{"compound": "beta-Si3N4", "space_group": "P63/m", "system": "interstitial Ti, charge 0, spin 1, about Ci symmetry, nucleus: Si with 4 N at 1.72 to 1.75 Å, 2.8 Å from the atom with the most spin, mean of 2 alike", "method": "PBEsol on HSE06 geometries", "remark": "this charge is never the stable one", "Voronoi atomic spin population ρ [electrons]": 0.031}
{"compound": "Si", "system": "interstitial C paired with interstitial F, charge 0, spin 1/2, about Cs symmetry, nucleus: Si with 4 Si at 2.30 to 2.37 Å, 3.4 Å from the atom with the most spin, mean of 2 alike", "method": "hybrid DFT (HSE06)", "remark": "sensitive to the k-mesh", "Voronoi atomic spin population ρ [electrons]": 0.045, "spin-up minus spin-down s occupation in the atom's PAW sphere [electrons]": 0.005, "l = 1 component of the spin population in the atom's PAW sphere [electrons]": 0.019, "atomic d spin population ρd (PAW sphere) [electrons]": 0.001}
{"compound": "ordered Hf₀.₅Zr₀.₅O₂", "space_group": "Pc, monoclinic", "system": "F at the O position, polar orthorhombic phase, Hf and Zr in alternate (001) planes, charge 0, spin 1/2, on the O site with 1 Hf and 2 Zr at a mean 2.11 Å, about C1 symmetry, nucleus: Hf with 7 O at 2.05 to 2.25 Å, 3.25 Å from the atom with the most spin", "method": "hybrid DFT (HSE06)", "Voronoi atomic spin population ρ [electrons]": 0.069, "l = 1 component of the spin population in the atom's PAW sphere [electrons]": 0.001, "atomic d spin population ρd (PAW sphere) [electrons]": 0.055}
{"compound": "4H-SiC", "system": "P at the Si position paired with a missing Si atom, 4H polytype, charge -1, spin 1, on the hexagonal site of Si and the quasi-cubic site of Si, about Cs symmetry, nucleus: Si with 4 C at 1.83 to 1.90 Å, 1.83 Å from the atom with the most spin, mean of 2 alike", "method": "hybrid DFT (HSE06)", "Voronoi atomic spin population ρ [electrons]": 0.005, "spin-up minus spin-down s occupation in the atom's PAW sphere [electrons]": -0.003, "l = 1 component of the spin population in the atom's PAW sphere [electrons]": -0.006, "atomic d spin population ρd (PAW sphere) [electrons]": 0.009}
{"compound": "GaN (gallium nitride)", "system": "interstitial Co, charge +2, spin 3/2, about C3v symmetry, nucleus: Co with 3 N at 2.04 Å and 6 Ga at 2.32 to 2.58 Å, part of the defect and with the most spin", "method": "PBEsol on HSE06 geometries", "Voronoi atomic spin population ρ [electrons]": 2.202}
{"compound": "baddeleyite-type HfO₂", "system": "Ta at the Hf position, charge 0, spin 1/2, about C1 symmetry, nucleus: Ta with 7 O at 2.01 to 2.22 Å, part of the defect and with the most spin", "method": "r2SCAN on HSE06 geometries", "Voronoi atomic spin population ρ [electrons]": 0.649}
{"compound": "rutile SnO₂", "space_group": "P4₂/mnm, tetragonal", "system": "Ga at the Sn position, charge 0, spin 1/2, about C2v symmetry, nucleus: Sn with 6 O at 2.05 to 2.09 Å, 3.72 Å from the atom with the most spin, mean of 2 alike", "method": "DD-PBE0 on HSE06 geometries", "Voronoi atomic spin population ρ [electrons]": 0.000}
{"compound": "corundum (Al₂O₃)", "system": "Ge at the Al position paired with a missing O atom, charge 0, spin 1/2, about C1 symmetry, nucleus: Al with 5 O at 1.85 to 1.97 Å, 2.91 Å from the atom with the most spin", "method": "r2SCAN on HSE06 geometries", "Voronoi atomic spin population ρ [electrons]": 0.209}
{"compound": "GaAs (gallium arsenide)", "system": "missing Ga atom paired with interstitial H, charge -1, spin 1/2, about Cs symmetry, nucleus: Ga with 4 As at 2.43 to 2.47 Å, 2.43 Å from the atom with the most spin, mean of 2 alike", "method": "r2SCAN on HSE06 geometries", "remark": "probably depends on the cell's size", "Voronoi atomic spin population ρ [electrons]": 0.004}
{"compound": "N2 O1 Si2", "space_group": "Cmc2₁, orthorhombic", "system": "antisite N on the O sublattice paired with a missing O atom, charge +2, spin 1/2, about Cs symmetry, nucleus: Si with 1 O at 1.61 Å and 3 N at 1.70 to 1.75 Å, 4.18 Å from the atom with the most spin, mean of 2 alike", "method": "DD-PBE0 on HSE06 geometries", "Voronoi atomic spin population ρ [electrons]": 0.003}
{"compound": "alpha-quartz SiO2", "space_group": "P3221", "system": "P on Si's site, charge 0, spin 1/2, about C2 symmetry, nucleus: Si with 4 O at 1.61 Å, 4.63 Å from the atom with the most spin", "method": "hybrid DFT (HSE06)", "remark": "this charge is never the stable one", "Voronoi atomic spin population ρ [electrons]": 0.000}
{"compound": "InGaZnO₄ (indium gallium zinc oxide)", "space_group": "P2/m, monoclinic", "system": "interstitial N, Ga and Zn ordered in rows, charge +2, spin 1/2, about Cs symmetry, nucleus: In with 6 O at 2.11 to 2.23 Å, 4.46 Å from the atom with the most spin, mean of 2 alike", "method": "r2SCAN on HSE06 geometries", "Voronoi atomic spin population ρ [electrons]": 0.001}
{"compound": "baddeleyite (ZrO₂)", "system": "interstitial F paired with interstitial H, charge -1, spin 1/2, about C1 symmetry, nucleus: Zr with 7 O at 2.08 to 2.27 Å, 3.24 Å from the atom with the most spin", "method": "PBEsol on HSE06 geometries", "remark": "this charge is never the stable one", "Voronoi atomic spin population ρ [electrons]": 0.128}
{"compound": "bixbyite Y₂O₃", "system": "O self-interstitial, charge -1, spin 1/2, about C1 symmetry, nucleus: Y with 7 O at 2.25 to 2.46 Å, 2.46 Å from the atom with the most spin", "method": "r2SCAN on HSE06 geometries", "remark": "this charge is never the stable one", "Voronoi atomic spin population ρ [electrons]": 0.004}
{"compound": "zinc-blende Si₀.₅Ge₀.₅", "system": "interstitial Cu, an ordered alloy, charge 0, spin 1/2, about Td symmetry, nucleus: Ge with 4 Si at 2.40 Å, 4.81 Å from the atom with the most spin, mean of 4 alike", "method": "PBEsol on HSE06 geometries", "remark": "probably depends on the cell's size", "Voronoi atomic spin population ρ [electrons]": 0.002}